First-principles data

| Compound | Symmetry | Case | Functional | Remark | Result |
|---|---|---|---|---|---|
| V5Cu | Cmmm | - | PET-MAD-S 1.6 (machine-learned potential) | - | formation energy 0.04 eV per atom |
| RbTaF6 (rubidium hexafluorotantalate) | Fm-3m | -1% strain applied along the [001] axis | GGA-PBEsol | - | ε_s 3.6 |
| In5P4Sb | Cm | - | RS-DDH | - | calculated min. direct gap 0.537 eV |
| SrMgNiGa | R3m | - | r²SCAN | - | mean density of states in a window of roughly ±0.2 eV centred on E_F 0.511 states/eV per atom; average band velocity magnitude at E_F 5.329 10⁵ m/s; isotropically averaged Drude plasma energy 4.403 eV; ab-plane unscreened plasma frequency 5.197 eV; ħω_p,c 2.034 eV; ρ_0λ averaged over transport directions 15.98 10⁻¹⁶ Ω m² |
| Te4AsP3Cl4 | P3m1 | - | rVV10 | doubtful: it relaxed to a cell whose proportions differ from the given one's by over 8% | V/N 26.0 Å³ per atom |
| HfTiNbAu | P4mm | - | vdW-DF3-opt1 | - | formation energy -0.29 eV per atom |
| RbRhS2 | P-3m1 | - | PBEsol+DMFT | - | largest persistent d-electron local moment in the paramagnet 0.047 Bohr magnetons; maximum short-time (τ = 0) d-shell moment 1.160 Bohr magnetons |
| PtNiGe2Si2 | R-3m | +1.2% strain applied along the [0001] axis | HISS | - | mean density of states in a window of roughly ±0.2 eV centred on E_F 0.249 states/eV per atom; strain energy per atom 0.903 meV atom⁻¹; stress along the uniaxial loading direction (positive for tension) 1.274 GPa |
| CdHf3N4 | Pm-3m | - | DFT-LDA | - | mean density of states in a window of roughly ±0.2 eV centred on E_F 0.160 states/eV per atom |
| Hf5Ni3 | P4/mmm | - | HSE | - | formation energy -0.28 eV per atom |
| TiNb3C3 | R3m | - | HSE12s | - | calculated bandgap energy 0.00 eV |
| Zn4Si3GeN8 | P1 | pressurized to 3 GPa | PBE0 | - | calculated bandgap energy 5.41 eV |
| MgZr3As | Pm-3m | - | DFT-LDA | - | bulk modulus K 97 GPa |
| In4GaAl3Sb8 | P-4m2 | - | GGA-PBEsol | without LO-TO splitting | top zone-centre optical mode 314 cm-1 |
| In2Ga6Se7S | P3m1 | - | HSE06+D3(BJ) | - | formation energy -0.65 eV per atom |
| InGa3AlN5 | R3m | (0001) plane strained biaxially by -0.8% | HSE | - | softest optical mode frequency at q = 0 (negative if unstable) 70.36 cm-1 |
| NbCo5 | Cmmm | - | r²SCAN+rVV10 | - | magnetic moment 1.08 μB/atom |
| thortveitite-type indium disilicate | - | -1% strain applied along the [001] axis | SOGGA | - | strain energy per atom 0.595 meV atom⁻¹; stress along the uniaxial loading direction (positive for tension) -1.406 GPa |
| ScCuSSe | C2/m | - | optB88-vdW | doubtful: it includes the strain energy of another functional's geometry | formation energy -1.32 eV per atom |
| YScSe2 | R-3m | - | AM05 | - | mean density of states in a window of roughly ±0.2 eV centred on E_F 0.547 states/eV per atom; average band velocity magnitude at E_F 6.342 10⁵ m/s |
| BaEu4Cd | P4/mmm | - | GGA-PBEsol | - | softest optical mode frequency at q = 0 (negative if unstable) 37.07 cm-1 |
| NaBaSrO6I | R3 | - | GGA-PBEsol | without LO-TO splitting | top zone-centre optical mode 656 cm-1 |
| CuNb2O6 (copper niobate) | P-1 | - | PBEsol+U | not the ground state | max. atomic spin moment m_s 0.746 Bohr magnetons; harmonic average of the effective mass of holes over crystal directions 1.177 mₑ |
| Zr8CoNi3 | P422 | - | GGA-PBEsol | - | longitudinal wave velocity of the polycrystalline aggregate 4.662 km s⁻¹; speed of sound (shear waves, polycrystal) 1.848 km s⁻¹; elastic Debye temperature θ_D 239.4 K |